Relaxed structures from a DFT study of BAs (F-43m); under a constant hydrostatic tension of 2 GPa, in tension along [111]

They can include metastable forms, forms that only their symmetry keeps from distorting, and reference structures, such as a clean host or a free molecule. Many lattices were held, and may come from another functional.

The crystal (BAs), relaxed in r2SCAN with its tensile strain held at 1% and its other strains free, under a hydrostatic tension of 2 GPa:
{"group": "R3m", "cell": {"a": 3.398, "c": 8.414}, "sites": [["As", "3a", 0, 0, 0.7502], ["B", "3a", 0, 0, 0.9998]]}

The crystal (BAs), relaxed in r2SCAN with its tensile strain held at 2.5% and its other strains free, under a hydrostatic tension of 2 GPa:
{"group": "R3m", "cell": {"a": 3.395, "c": 8.539}, "sites": [["As", "3a", 0, 0, 0.7505], ["B", "3a", 0, 0, 0.9995]]}

The crystal (BAs), relaxed in r2SCAN with its tensile strain held at 5% and its other strains free, under a hydrostatic tension of 2 GPa:
{"group": "R3m", "cell": {"a": 3.39, "c": 8.747}, "sites": [["As", "3a", 0, 0, 0.2493], ["B", "3a", 0, 0, 0.0007]]}

The crystal (BAs), relaxed in r2SCAN with its tensile strain held at 7.5% and its other strains free, under a hydrostatic tension of 2 GPa:
{"group": "R3m", "cell": {"a": 3.387, "c": 8.955}, "sites": [["As", "3a", 0, 0, 0.2494], ["B", "3a", 0, 0, 0.0006]]}

The crystal (BAs), relaxed in r2SCAN with its tensile strain held at 10% and its other strains free, under a hydrostatic tension of 2 GPa:
{"group": "R3m", "cell": {"a": 3.385, "c": 9.163}, "sites": [["As", "3a", 0, 0, 0.25], ["B", "3a", 0, 0, 0]]}

The crystal (BAs), relaxed in r2SCAN with its tensile strain held at 12.5% and its other strains free, under a hydrostatic tension of 2 GPa:
{"group": "R3m", "cell": {"a": 3.383, "c": 9.372}, "sites": [["As", "3a", 0, 0, 0.7491], ["B", "3a", 0, 0, 0.0009]]}

The crystal (BAs), relaxed in r2SCAN with its tensile strain held at 15% and its other strains free, under a hydrostatic tension of 2 GPa:
{"group": "R3m", "cell": {"a": 3.383, "c": 9.58}, "sites": [["As", "3a", 0, 0, 0.7475], ["B", "3a", 0, 0, 0.0025]]}

The crystal (BAs), relaxed in r2SCAN with its tensile strain held at 17.5% and its other strains free, under a hydrostatic tension of 2 GPa:
{"group": "R3m", "cell": {"a": 3.38, "c": 9.788}, "sites": [["As", "3a", 0, 0, 0.7449], ["B", "3a", 0, 0, 0.0051]]}

The crystal (BAs), relaxed in r2SCAN with its tensile strain held at 16.25% and its other strains free, under a hydrostatic tension of 2 GPa:
{"group": "R3m", "cell": {"a": 3.381, "c": 9.684}, "sites": [["As", "3a", 0, 0, 0.2536], ["B", "3a", 0, 0, 0.9964]]}

The crystal (BAs), relaxed in r2SCAN with its tensile strain held at 14.08% and its other strains free, under a hydrostatic tension of 2 GPa:
{"group": "R3m", "cell": {"a": 3.382, "c": 9.503}, "sites": [["As", "3a", 0, 0, 0.2519], ["B", "3a", 0, 0, 0.9981]]}

The crystal (BAs), relaxed in PBEsol with its tensile strain held at 1% and its other strains free, under a hydrostatic tension of 2 GPa:
{"group": "R3m", "cell": {"a": 3.384, "c": 8.38}, "sites": [["As", "3a", 0, 0, 0.2497], ["B", "3a", 0, 0, 0.0003]]}

The crystal (BAs), relaxed in PBEsol with its tensile strain held at 2.5% and its other strains free, under a hydrostatic tension of 2 GPa:
{"group": "R3m", "cell": {"a": 3.38, "c": 8.504}, "sites": [["As", "3a", 0, 0, 0.7506], ["B", "3a", 0, 0, 0.9994]]}

The crystal (BAs), relaxed in PBEsol with its tensile strain held at 5% and its other strains free, under a hydrostatic tension of 2 GPa:
{"group": "R3m", "cell": {"a": 3.375, "c": 8.712}, "sites": [["As", "3a", 0, 0, 0.2491], ["B", "3a", 0, 0, 0.0009]]}

The crystal (BAs), relaxed in PBEsol with its tensile strain held at 7.5% and its other strains free, under a hydrostatic tension of 2 GPa:
{"group": "R3m", "cell": {"a": 3.372, "c": 8.919}, "sites": [["As", "3a", 0, 0, 0.7509], ["B", "3a", 0, 0, 0.9991]]}

The crystal (BAs), relaxed in PBEsol with its tensile strain held at 10% and its other strains free, under a hydrostatic tension of 2 GPa:
{"group": "R3m", "cell": {"a": 3.369, "c": 9.127}, "sites": [["As", "3a", 0, 0, 0.7506], ["B", "3a", 0, 0, 0.9994]]}

The crystal (BAs), relaxed in PBEsol with its tensile strain held at 12.5% and its other strains free, under a hydrostatic tension of 2 GPa:
{"group": "R3m", "cell": {"a": 3.367, "c": 9.334}, "sites": [["As", "3a", 0, 0, 0.7497], ["B", "3a", 0, 0, 0.0003]]}

The crystal (BAs), relaxed in PBEsol with its tensile strain held at 17.5% and its other strains free, under a hydrostatic tension of 2 GPa:
{"group": "R3m", "cell": {"a": 3.366, "c": 9.749}, "sites": [["As", "3a", 0, 0, 0.2538], ["B", "3a", 0, 0, 0.9962]]}

The crystal (BAs), relaxed in PBEsol with its tensile strain held at 16.25% and its other strains free, under a hydrostatic tension of 2 GPa:
{"group": "R3m", "cell": {"a": 3.366, "c": 9.645}, "sites": [["As", "3a", 0, 0, 0.7475], ["B", "3a", 0, 0, 0.0025]]}

The crystal (BAs), relaxed in PBEsol with its tensile strain held at 15% and its other strains free, under a hydrostatic tension of 2 GPa:
{"group": "R3m", "cell": {"a": 3.366, "c": 9.542}, "sites": [["As", "3a", 0, 0, 0.7483], ["B", "3a", 0, 0, 0.0017]]}

The crystal (BAs), relaxed in RPBE with its tensile strain held at 1% and its other strains free, under a hydrostatic tension of 2 GPa:
{"group": "R3m", "cell": {"a": 3.438, "c": 8.513}, "sites": [["As", "3a", 0, 0, 0.7502], ["B", "3a", 0, 0, 0.9998]]}

The crystal (BAs), relaxed in RPBE with its tensile strain held at 2.5% and its other strains free, under a hydrostatic tension of 2 GPa:
{"group": "R3m", "cell": {"a": 3.435, "c": 8.639}, "sites": [["As", "3a", 0, 0, 0.7505], ["B", "3a", 0, 0, 0.9995]]}

The crystal (BAs), relaxed in RPBE with its tensile strain held at 5% and its other strains free, under a hydrostatic tension of 2 GPa:
{"group": "R3m", "cell": {"a": 3.431, "c": 8.85}, "sites": [["As", "3a", 0, 0, 0.7507], ["B", "3a", 0, 0, 0.9993]]}

The crystal (BAs), relaxed in RPBE with its tensile strain held at 7.5% and its other strains free, under a hydrostatic tension of 2 GPa:
{"group": "R3m", "cell": {"a": 3.428, "c": 9.061}, "sites": [["As", "3a", 0, 0, 0.2495], ["B", "3a", 0, 0, 0.0005]]}

The crystal (BAs), relaxed in RPBE with its tensile strain held at 10% and its other strains free, under a hydrostatic tension of 2 GPa:
{"group": "R3m", "cell": {"a": 3.427, "c": 9.271}, "sites": [["As", "3a", 0, 0, 0.7499], ["B", "3a", 0, 0, 0.0001]]}

The crystal (BAs), relaxed in RPBE with its tensile strain held at 12.5% and its other strains free, under a hydrostatic tension of 2 GPa:
{"group": "R3m", "cell": {"a": 3.426, "c": 9.482}, "sites": [["As", "3a", 0, 0, 0.7488], ["B", "3a", 0, 0, 0.0012]]}

The crystal (BAs), relaxed in RPBE with its tensile strain held at 15% and its other strains free, under a hydrostatic tension of 2 GPa:
{"group": "R3m", "cell": {"a": 3.425, "c": 9.693}, "sites": [["As", "3a", 0, 0, 0.7473], ["B", "3a", 0, 0, 0.0027]]}

The crystal (BAs), relaxed in RPBE with its tensile strain held at 17.5% and its other strains free, under a hydrostatic tension of 2 GPa:
{"group": "R3m", "cell": {"a": 3.423, "c": 9.904}, "sites": [["As", "3a", 0, 0, 0.7444], ["B", "3a", 0, 0, 0.0056]]}

The crystal (BAs), relaxed in RPBE with its tensile strain held at 16.25% and its other strains free, under a hydrostatic tension of 2 GPa:
{"group": "R3m", "cell": {"a": 3.424, "c": 9.798}, "sites": [["As", "3a", 0, 0, 0.746], ["B", "3a", 0, 0, 0.004]]}

The crystal (BAs), relaxed in RPBE with its tensile strain held at 15.62% and its other strains free, under a hydrostatic tension of 2 GPa:
{"group": "R3m", "cell": {"a": 3.424, "c": 9.745}, "sites": [["As", "3a", 0, 0, 0.2534], ["B", "3a", 0, 0, 0.9966]]}

The crystal (BAs), relaxed in RPBE with its tensile strain held at 13.78% and its other strains free, under a hydrostatic tension of 2 GPa:
{"group": "R3m", "cell": {"a": 3.425, "c": 9.59}, "sites": [["As", "3a", 0, 0, 0.252], ["B", "3a", 0, 0, 0.998]]}
